First-principles data

Task: estimate the r²SCAN result for Bi incorporated on Ge or Si sites at the boundary between the Si0.5Ge0.5 layer and the underlying Si(001) (areal density 0.84 × 10¹⁴ cm⁻²) (remark: the alloy is an ordered stand-in).
Answer: segregation energy (from the interior of Si) 0.00 eV and segregation energy (from the interior of Si0.5Ge0.5) -0.04 eV

Task: estimate the r²SCAN+rVV10 with HSE06 band edges result for tetragonal Cu2ZnGeS4(110) covered by tetragonal Ni3P(110) (remark: this method failed a lab check: a barrier's change between two metals on one substrate).
Answer: electron barrier 0.37 eV and hole barrier 1.29 eV

Q: What does HSE06 + SOC give for the CdTe/HgxCd1−xTe (x = 0.125) heterojunction, pseudomorphic on CdTe(001)?
A: The electron barrier from the first layer into the second is -0.184 eV, the hole barrier from the first layer into the second is -0.070 eV, the computed first layer's gap is 1.266 eV and the computed second layer's gap is 1.013 eV.

Q: What does r²SCAN+rVV10 with HSE06 band edges give for an orthorhombic PbBr2(001)/rhombohedral RbLaO2(10-14) stack?
A: The valence offset (film less substrate) is -0.55 eV.

Task: estimate the HSE06 + SOC result for the GaAs1−xSbx (x = 0.875)/ZnTe heterojunction, pseudomorphic on GaSb(110) (remark: this method failed a lab check: barrier for electrons).
Answer: electron barrier from the first layer into the second 0.805 eV

Task: estimate the r²SCAN+rVV10 with HSE06 band edges result for c-BN(110) covered by B2 TbMg(110) (remark: this method failed a lab check: a barrier's change between two metals on one substrate; 4f levels left out).
Answer: electron barrier 2.49 eV and hole barrier 3.31 eV

Task: estimate the r²SCAN+rVV10 result for trigonal Ta2C(10-10) on top of monoclinic B4C(010).
Answer: shortest distance across 2.15 Å and interface dipole -0.47 eV

Q: What does r²SCAN+rVV10 with HSE06 band edges give for Co(0001) on MgF2(101)?
A: The electron barrier is 3.49 eV.

Task: estimate the r²SCAN+rVV10 with dielectric-dependent hybrid r²SCAN band edges result for a cubic ZnS(110)/tetragonal ZnSiAs2(110) stack (remark: not checked against measurements).
Answer: valence offset (film less substrate) -1.77 eV and conduction offset (film less substrate) 0.41 eV

Q: What does r²SCAN+rVV10 give for cubic LaTe(100) on top of hexagonal ZnO(10-10) (remark: this method failed a lab check: work of separation)?
A: The work of separation is 1.29 J/m².

Q: What does r²SCAN+rVV10 give for Pnma Ni2Si(001) on Cmc21 Mg2PN3(100)?
A: The shortest distance across is 1.86 Å and the interface dipole is 2.26 eV.

Task: estimate the r²SCAN with HSE06 band edges result for the interface between crystalline Zr3ScN4 and a-ZrO2, interfacial oxygen 2 nm⁻² (remark: a learned potential made the glass; doubtful).
Answer: hole barrier 4.063 eV

Task: estimate the HSE06 + SOC result for the GaAs1−xSbx (x = 0.8125)/AlxGa1−xSb (x = 0.1875) heterojunction, pseudomorphic on GaSb(001).
Answer: electron barrier from the first layer into the second 0.373 eV, hole barrier from the first layer into the second 0.056 eV, computed first layer's gap 0.371 eV and computed second layer's gap 0.800 eV

Task: estimate the r²SCAN+rVV10 result for tetragonal Ti3Ge(110) on top of hexagonal Pd2Si(11-21).
Answer: work of separation 3.10 J/m², shortest distance across 2.51 Å and contact potential -1.51 eV

Task: estimate the r²SCAN result for the interface between largely disordered CdRe and a-HfO2, interfacial oxygen 2 nm⁻² (remark: a learned potential made the glass; this method failed its lab check).
Answer: effective work function 4.282 eV

Task: estimate the r²SCAN+rVV10 with HSE06 band edges result for tetragonal Cu2HgSiTe4(103) covered by α-Pa(110) (remark: this method failed a lab check: a barrier's change between two metals on one substrate).
Answer: electron barrier 0.28 eV and hole barrier 0.41 eV

Q: What does r²SCAN+rVV10 give for Pm-3m LuPd(111) on I4122 CdAs2(100) (remark: this method failed a lab check: work of separation)?
A: The work of separation is 2.13 J/m².

Q: What does r²SCAN+rVV10 give for R-3m Bi3Se4(0001) on I4/mmm KAgO(211) (remark: this method failed a lab check: work of separation)?
A: The work of separation is 0.17 J/m².

Task: estimate the r²SCAN+rVV10 result for I4/mmm Pt2Si(112) on P21/c MoO2(10-1).
Answer: work of separation 1.27 J/m², shortest distance across 1.66 Å and contact potential 0.60 eV

Task: estimate the r²SCAN with HSE06 band edges result for RhIn on β-Ga2O3(001) (remark: this method failed its lab check).
Answer: electron barrier 1.27 eV and hole barrier 2.91 eV

Task: estimate the r²SCAN with HSE06 band edges result for the interface between largely disordered BaNb and a-Al2O3, interfacial oxygen 7 nm⁻² (remark: a learned potential made the glass; doubtful).
Answer: hole barrier 5.174 eV

Task: estimate the r²SCAN+rVV10 with HSE06 band edges result for orthorhombic Si2N2O(110) covered by orthorhombic Ru2Si(010) (remark: this method failed a lab check: a barrier's change between two metals on one substrate).
Answer: electron barrier 4.03 eV and hole barrier 2.62 eV

Q: What does r²SCAN give for the YGe–AlN(0001) interface?
A: The interface energy is 1.80 J/m².

Task: estimate the r²SCAN+rVV10 result for Rh(111) on WO3(010) (remark: this method failed a lab check: a work of adhesion's change between two substrates).
Answer: work of separation 0.80 J/m², work of adhesion (at most twice the metal's surface energy) 0.80 J/m² and contact angle 134 degrees

Task: estimate the HSE06 + SOC result for In0.6875Ga0.3125As0.0625P0.9375/In0.4375Ga0.5625P on GaAs(001).
Answer: electron barrier from the first layer into the second 0.236 eV, hole barrier from the first layer into the second 0.133 eV, computed first layer's gap 1.586 eV and computed second layer's gap 1.955 eV

Q: What does r²SCAN+rVV10 give for C2/c Bi2Se3O10(100) on Cmc21 Y3GaO6(110)?
A: The work of separation is 0.68 J/m², the shortest distance across is 1.83 Å and the interface dipole is 2.03 eV.

Q: What does r²SCAN+rVV10 give for orthorhombic Sr3Sn2O7(001) on top of tetragonal CuInSe2(103)?
A: The work of separation is 1.35 J/m², the shortest distance across is 2.06 Å and the interface dipole is -0.87 eV.

Task: estimate the r²SCAN+rVV10 with HSE06 band edges result for tetragonal Na2HgO2(001) covered by orthorhombic PtSi(011) (remark: this method failed a lab check: a barrier's change between two metals on one substrate).
Answer: electron barrier 1.79 eV and hole barrier 1.01 eV

Task: estimate the r²SCAN result for the RuAl–ZnTe(001) interface.
Answer: interface energy 0.95 J/m²

Q: What does r²SCAN+rVV10 give for tetragonal TiAl3(112) on top of rhombohedral LiTaO3(11-20) (remark: this method failed a lab check: work of separation)?
A: The work of separation is 1.48 J/m².

Q: What does r²SCAN+rVV10 give for Pm-3m LaPb3(100) on Cmc21 Cs2S3(010)?
A: The shortest distance across is 2.85 Å and the interface dipole is 1.92 eV.

Task: estimate the r²SCAN result for interstitial Cl at the Al0.5Ga0.5As/GaAs(001) interface (areal density 1.56 × 10¹⁴ cm⁻²).
Answer: energy relative to the main interface site (as an interstitial, in the interior of GaAs) 0.25 eV, energy relative to the main interface site (as an interstitial, in the interface) 0.00 eV and energy relative to the main interface site (as an interstitial, in the interior of Al0.5Ga0.5As) 0.03 eV